formula  system  theory  quadrupole coupling eQVzz/h of ⁶⁹Ga [MHz]  net spin on the atom (in its Voronoi cell) [electrons]
GaN  W_{Ga} center, charge +1, spin 1, about C3v symmetry, nucleus: Ga with 4 N at 1.93 to 1.99 Å, 3.16 Å from the atom with the most spin, mean of 3 alike  r2SCAN on HSE06 geometries  16.0  0.015